DFT results

DFT-PBEsol predicts that Sr4Mn4SnGe3 [I4mm] (remark: not the ground state) has a ΔEf of -0.23 eV per atom.